DFT results

PBEsol run on CsTlIn2I4 (P2/m, No. 10) (remark: doubtful) finished: conduction-band effective mass = 0.31 m0
WC run on VPdPt2 (P4/mmm, No. 123) finished: magnetic moment per atom = 0.31 Bohr magnetons per atom
r2SCAN run on caesium nitrite (C2, No. 5) (remark: doubtful) finished: conduction-band effective mass = 4.05 m0
HSE06 run on Ba2AuCu (P4/mmm, No. 123) (remark: doubtful: it includes the strain energy of another functional's geometry) finished: E_form = -0.30 eV per atom
LAK run on Sc3Ir2Cu (P4/mmm, No. 123) finished: E_form = -0.90 eV per atom
PBEsol run on Mg2AgAlSe4 (I-42m, No. 121) finished: compression modulus = 54 GPa
r2SCAN run on ZrAgAl (P-6m2, No. 187), -1.5% uniaxial strain along [0001] finished: unit-cell parameter a = 4.524 Å, lattice parameter c = 3.138 Å, D_calc = 6.750 g/cc, mean distance to the closest neighbouring atom = 2.757 Å, distance from silver to the closest atom in its first coordination shell = 2.612 Å, maximum first-shell bond length around silver = 2.612 Å
PBEsol run on Cs2MgCdAsP (I212121) finished: volume = 29.3 Å^3/atom